- CuLiSi (Pnma): r2SCAN meta-GGA cell volume per atom 14.0 Å³ per atom
- Fe2CoTeSe2 (Pmmn): r²SCAN with the gap of HSE06, with independent particles thin-film extinction coefficient (k) at λ = 193 nm 1.18, real part of the film's complex refractive index at 193 nm 2.18
- In2CaSe3 (P-3m1): r²SCAN+rVV10 bulk modulus B0 57 GPa
- OsPS (P2_1/c): HSE06, on the structure from r²SCAN+rVV10, of the electrons alone, at long wavelengths HSE06 birefringence 0.115, n_HSE06 3.685
- MoNb6Ti2Hf (R-3m): r2SCAN meta-GGA magnetic moment 0.00 μB/atom
- CuYO2 (P2/c): r²SCAN+U lattice thermal conductivity along the a axis at 300 K from the Boltzmann transport equation with r2SCAN+U 11.48 W/(m·K), lattice thermal conductivity along the b axis at 300 K (BTE, r2SCAN+U) 6.78 W/(m·K), phonon thermal conductivity in the c direction at 300 K from the BTE with r2SCAN+U force constants 11.54 W/(m·K), maximum directional κL at 300 K from the r2SCAN+U phonon Boltzmann transport equation 13.94 W/(m·K), phonon mean free path at 50% cumulative lattice thermal conductivity at 300 K (BTE, r2SCAN+U) 24.8 nm, r2SCAN+U BTE mean phonon thermal conductivity at 300 K neglecting phonon-isotope scattering 10.09 W/(m·K)
- diarsenic pentaselenide (Ama2): HSE06 hybrid DFT calculated band gap 1.78 eV
- CdAg2GeTe4 (I-4), temperature: 600, bands: hse06, carriers: electrons, doping: 19: perturbation theory (r²SCAN) ε_inf specified in the AMSET settings 11.7
- Pd12P2H5 (P4mm), temperature: 300: PET-MAD, anharmonic (SCPH), on a structure that the potential relaxed and DFT didn't lowest static phonon frequency in the supercell at 300 K (SCPH, machine-learned potential) 12 cm⁻¹, static-limit frequency of the lowest-lying mode that doubles the unit cell, from SCPH at 300 K with a machine-learned force field 12 cm⁻¹, degree of anharmonicity at 300 K with zero-point vibrations included (SCPH, ML potential) 0.55, F_vib(300 K, SCPH, MLIP) -1.0 meV atom⁻¹, dynamical stabilization temperature (SCPH, machine-learned potential) 0.0 K, anharmonicity score at 300 K for classical nuclei from SCPH with an ML potential 0.43
- B2AsP (P-42c): HSE06 hybrid DFT cell volume per atom 12.5 Å³ per atom
- AgSr3HClF3 (Imm2), (017) surface: r2SCAN meta-GGA (remark: may be polar) surface energy γ 0.43 J m-2
- MgCu2SiTe4 (I-42m), temperature: 600, bands: hse06, carriers: electrons, doping: 19: phonons at Γ and the response to a field (r²SCAN+rVV10) AMSET input static dielectric constant ε0 10.7, polar phonon effective energy ħω_eff 32 meV
- Fe8MnTa6TiSb8 (F-43m): r2SCAN meta-GGA modulus of rigidity 81 GPa, E-modulus 209 GPa
- Ir2Pt3P10 (P21/c): r2SCAN meta-GGA modulus of rigidity 132 GPa, E-modulus 323 GPa
- NaPtRhO4 (Imma): r2SCAN meta-GGA bulk modulus B0 142 GPa
- Cu2Ni2FeGd (Cmmm): r2SCAN meta-GGA cell volume per atom 14.2 Å³ per atom
- Hf15SiO32 (I-42m), window: 120 400: r2SCAN meta-GGA ω_max(Γ) without LO-TO splitting 878 cm⁻¹
- muriate of potash (P6_3/mmc): r2SCAN meta-GGA magnetic moment 0.00 μB/atom
- WTaInAsSe2 (P3m1), (0001) surface: r²SCAN+rVV10 surface energy γ 0.25 J m-2
- NbO(AsO4) (P212121): r2SCAN meta-GGA cell volume per atom 15.2 Å³ per atom
- NaAg3Si2O6 (Pca21): r²SCAN+rVV10 bulk modulus B0 79 GPa
- Th2SrB2O8 (R-3m): r²SCAN+rVV10 static dielectric constant 26.5
- ZrHfS6 (Pm): r²SCAN+rVV10 theoretical density 4.64 g cm⁻³, energy above the convex hull of competing phases 0 meV atom⁻¹, cohesion energy 5.31 eV atom⁻¹
- Y3GeS2 (Immm), (103) surface: r2SCAN meta-GGA electron work function 2.96 eV
- FeSi2 (P4/mmm): r2SCAN meta-GGA (remark: the magnetic order is undecided) largest atom-resolved magnetic moment 0.17 μB, Fermi-level spin polarization magnitude 74 %
- SnLaPb2TlSe4S (R3m), element: Sn: r2SCAN meta-GGA range of ¹¹⁹Sn Mössbauer isomer shifts across sites 0.00 mm/s, quadrupolar splitting (QS) of tin-119 0.07 mm/s
- V2ScAgTe4 (P2_1/m), temperature: 300, mass of: Sc, mass: 175.0: Boltzmann equation in r²SCAN, with Sc's mass set to 175 (remark: without scattering by spins) κl,b (300 K, BTE, r2SCAN, mass substitution on one element) 0.91 W/(m·K), κL along c at 300 K (r2SCAN BTE, mass of one atomic species changed) 0.53 W/(m·K)
- Hf2SnO6 (P21/c): r2SCAN meta-GGA modulus of rigidity 88 GPa, E-modulus 230 GPa
- Fe2ErGe2C (P4/mmm): r2SCAN meta-GGA bulk modulus B0 133 GPa
- MgZnSb4 (P41): r2SCAN meta-GGA cell volume per atom 33.5 Å³ per atom
- CsSbCl3 (Pm-3m), (210) surface: r²SCAN+rVV10 surface energy γ 0.08 J m-2
- ZrMgCu2O4 (P2/m): r2SCAN meta-GGA theoretical density 5.04 g cm⁻³, energy above the convex hull of competing phases 68 meV atom⁻¹, cohesion energy 5.59 eV atom⁻¹